Calculated properties

According to DFT-r2SCAN, interstitial O in amorphous InGaZnO4 (cooled at 270 K/ps) (at a site where it rests at charge 0 as a peroxide ion, with O bonded to Zn at 1.94 Å, Zn at 1.98 Å, and O bonded to Zn at 1.93 Å, In at 2.15 Å, Fermi level at the conduction band minimum, against ½O2) (remark: a learned potential made the glass; not checked against measurements, and a related check on crystals missed; a single hole may be bound too weakly; one site in one model) has a formation energy of the defect in the -1 charge state of 0.32 eV. At the RPBE//rev-vdW-DF2 level, BH on Cu(111) (remark: the same calculation in rev-vdW-DF2 missed its lab check) shows a formation energy with BH3(g) and H2(g) as reference states of -0.01 eV. According to rev-vdW-DF2, adsorbed RhCl on Rh(111) with preadsorbed I at 4.0 atoms/nm² (in-plane cell area 1.01 nm²) (remark: this method missed its lab check on clean surfaces) has a formation energy relative to Rh(s), HCl(g) and H2(g) of 0.04 eV and a weakening of adsorption relative to the clean surface (positive if weaker) of -0.20 eV. At the HISS level, a Ga vacancy near the interface of Al2O3 on GaN(0001) (6.1 Å into the GaN from interface 1, the Ga face, (0001), of GaN against Al2O3, at a site bonded to 4 N, Fermi level at the VBM of GaN, against α-Ga) (remark: one site in one model; a broken-symmetry spin state; a hybrid's energy for a metal is a doubtful reference; not checked against measurements) shows a formation energy, charge state +1 of 6.74 eV. According to DFT-PBEsol, the homoepitaxial Ru adatom on hcp Ru(10-11) (non-reconstructed surface, lowest-γ termination) (remark: not checked against measurements) has a ΔE_f (bulk reference) of 0.94 eV. According to rev-vdW-DF2, cyclo[CH(O)CHCHCHCH]* on Ir(111) (remark: this method missed its lab check) has a formation energy referenced to gas-phase H2O, CH4 and H2 of 4.54 eV. At the r2SCAN+rVV10//rev-vdW-DF2 level, Mo(N(CH3)2)2(NH2) adsorbed on Mo/N-terminated β-Mo2N(001) (remark: the same calculation in rev-vdW-DF2 missed its lab check) shows an energy of formation from Mo(s), CH4(g), NH3(g) and H2(g) of 1.53 eV. According to HISS, the O-site N dopant in amorphous InGaZnO (In/Ga/Zn = 3/1/2) (E_F = E_C, relative to ½N2 and ½O2, O site with In neighbors at 2.10, 2.18, 2.21 and 2.27 Å in the pristine host) (remark: a learned potential made the glass; not checked against measurements, and a related check on crystals missed; a single hole may be bound too weakly; one site in one model) has a formation energy of the defect in the 0 charge state of 4.96 eV. At the r2SCAN+rVV10//rev-vdW-DF2 level, Ru(cyclo[C(CHCH3)CHCHCHCH]) adsorbed on Al-terminated RuAl(100) (remark: the same calculation in rev-vdW-DF2 missed its lab check) shows a formation energy relative to Ru(s), CH4(g) and H2(g) of 7.75 eV. At the DFT-r2SCAN level, near-interface oxygen vacancy in a-HfO2/a-InGa3Zn2O8 (4.0 Å deep in a-InGa3Zn2O8 from interface 2, bonded to 1 Ga and 3 In, for E_F at the valence band edge of a-InGa3Zn2O8 and O2 molecules as the reservoir) (remark: one site in one model; includes a wider rearrangement of the stack; not converged with the cell's size; not checked against measurements) shows a formation energy, charge state 0 of 2.97 eV. According to r2SCAN+rVV10//rev-vdW-DF2, CCCC adsorbed on Ru/Si-terminated CsCl-type RuSi(110) (remark: the same calculation in rev-vdW-DF2 missed its lab check; the surface itself rearranges) has a formation energy with CH4(g) and H2(g) as reference states of 9.15 eV. According to DD-PBE0, interstitial O in amorphous In-Ga-Zn oxide (In:Ga:Zn = 10:1:1) (at a site where it rests at charge 0 as a peroxide ion, with O bonded to In at 2.29 Å, In at 2.37 Å, and O bonded to Zn at 2.07 Å, In at 2.18 Å, In at 2.30 Å, Fermi level at the conduction band minimum, against ½O2) (remark: a learned potential made the glass; not checked against measurements, and a related check on crystals missed; one site in one model) has a formation energy of the defect in the 0 charge state of 1.12 eV and a formation energy of the defect in the -2 charge state of -0.78 eV. According to DFT-HSE06, near-interface oxygen vacancy in a-Al2O3/a-InGaZn4O7 (site with 1 Ga, 1 In and 2 Zn neighbors in amorphous InGaZn4O7, 6.4 Å away from interface 1, electron chemical potential at the a-InGaZn4O7 VBM, with respect to O2 molecules) (remark: one site in one model; not converged with the cell's size; a lower structure may be missing; not checked against measurements) has a formation energy, charge state +2 of -1.14 eV. According to DD-PBE0, the O-site F dopant in amorphous InGaZnO (In/Ga/Zn = 1/4/1) (O site, originally CN = 3 with r(O–Ga) = 1.81, 1.87 Å and r(O–Zn) = 1.94 Å, E_C − E_F = 0, w.r.t. ½F2 and ½O2) (remark: a learned potential made the glass; not checked against measurements; one site in one model) has a formation energy of the defect in the +1 charge state of 0.38 eV and a formation energy of the defect in the -1 charge state of 0.47 eV. According to RPBE//rev-vdW-DF2, Mo(PF2)2(PF3)3 on Mo(110) (remark: the same calculation in rev-vdW-DF2 missed its lab check; a bond is so stretched that an adsorbate may be little more than its pieces; some starts fell apart, so it may be short-lived) has an energy of formation from Mo(s), HF(g), PH3(g) and H2(g) of -7.38 eV. At the rev-vdW-DF2 level, CH3C(ads) on CoSi2(111) with Si termination (remark: this method missed its lab check) shows a formation energy with CH4(g) and H2(g) as reference states of 2.39 eV. At the optB88-vdW//rev-vdW-DF2 level, CH3CNCH* on Al/Ir-terminated IrAl(110) (remark: the same calculation in rev-vdW-DF2 missed its lab check) shows a formation energy referenced to gas-phase CH4, NH3 and H2 of 3.30 eV. According to HSE06 (relaxed in HSE06), nitrogen substituting for oxygen in amorphous Ga2O3 (O site originally coordinated by three Ga at 1.81, 1.89 and 1.90 Å, Fermi level at the CBM, relative to ½N2 and ½O2) (remark: a learned potential made the glass; not checked against measurements, and a related check on crystals missed; one site in one model) has a formation energy of the defect in the +1 charge state of 6.07 eV, a formation energy of the defect in the 0 charge state of 4.70 eV and a formation energy of the defect in the -1 charge state of 3.30 eV. At the RPBE//rev-vdW-DF2 level, TaH2* on the N-terminated ε-TaN(10-11) surface (remark: the same calculation in rev-vdW-DF2 missed its lab check) shows a reaction energy for formation from Ta(s) and H2(g) of -0.17 eV. According to HSE06 (relaxed in HSE06), Cl on O's site in amorphous In-Zn oxide (In:Zn = 1:2) (at an O site originally bonded to Zn at 1.92 Å, Zn at 1.99 Å, Zn at 2.08 Å, In at 2.10 Å, Fermi level at the conduction band minimum, against ½Cl2 and ½O2) (remark: a learned potential made the glass; not checked against measurements; one site in one model) has a formation energy of the defect in the +1 charge state of 1.34 eV. At the DFT-HSE06 level, the N dopant at the O site of amorphous In-Zn-O with cation ratio In:Zn = 1:3 (E_F = E_C, relative to ½N2 and ½O2, O site with Zn neighbors at 1.92, 1.96, 1.99 and 2.02 Å in the pristine host) (remark: a learned potential made the glass; not checked against measurements, and a related check on crystals missed; one site in one model) shows a formation energy of the defect in the +1 charge state of 4.78 eV and a formation energy of the defect in the -1 charge state of 4.41 eV. At the RPBE//rev-vdW-DF2 level, SiCl3 adsorbed on W(110) (remark: the same calculation in rev-vdW-DF2 missed its lab check; some starts fell apart, so it may be short-lived) shows a formation energy referenced to gas-phase HCl, SiH4 and H2 of -3.15 eV. According to rev-vdW-DF2, atomic H adsorbed on Ni/Si-terminated NiSi(111) precovered with 0.6 iPr-dad per nm² (1.54 nm² cell, iPr-dad: 1,4-diisopropyl-1,4-diazabutadiene) (remark: this method missed its lab check on clean surfaces) has a formation energy with H2(g) as the reference state of -0.61 eV. According to RPBE//rev-vdW-DF2, SiClCH3 on Si-terminated tetragonal WSi2(112) (remark: the same calculation in rev-vdW-DF2 missed its lab check) has a formation energy referenced to gas-phase CH4, SiH4, HCl and H2 of -0.58 eV.